[HSE06-D3(BJ)//r²SCAN+rVV10] Si(100)-(2×1), with one NH2 and one H on each dimer, and every NH2 on the same side of the row, etch step (*Si)2(*SiH)Si(NH2) + H2O(g) → (*Si)2(*SiH)Si(OH) + NH3(g) (H2O replacing NH2), 1.18 nm² cell (remark: its k-points omit Γ, so the gap may be too wide): theoretical initial thin-slab band gap including surface states = 1.96 eV, pre-reaction highest occupied energy level of the slab with respect to vacuum = -4.84 eV, E_LUMO (slab, before reaction, vs. vacuum) = -2.87 eV, theoretical post-step slab gap (thin slab, incl. surface states, free of gaseous products) = 1.97 eV, E_HOMO − E_vac of the slab (after the step, any gaseous product desorbed) = -4.95 eV, vacuum-referenced energy of the slab's lowest unoccupied state after reaction and desorption of any volatile product = -2.98 eV
[HSE06-D3(BJ)//r²SCAN+rVV10] amorphous SiO2 functionalized with Si-CH3 at 4.1 groups per nm², etch step (*O)2Si(CH3)2 + HF(g) + H2O(g) → (*O)SiF(CH3)2 + *OH + H2O(g) (HF breaking the Si-O back bond, with H2O as the proton's relay), at the Si that starts bonded to O at 1.64, O at 1.65, C at 1.84 and C at 1.85 Å, whose 1.65 Å bond breaks, 1.45 nm² cell (remark: one patch of a glass that a learned potential made; one site of one small amorphous model): theoretical initial thin-slab band gap including surface states = 6.96 eV, pre-reaction highest occupied energy level of the slab with respect to vacuum = -7.94 eV, E_LUMO (slab, before reaction, vs. vacuum) = -0.98 eV, theoretical E_gap (thin slab, incl. surface states, TS) = 6.59 eV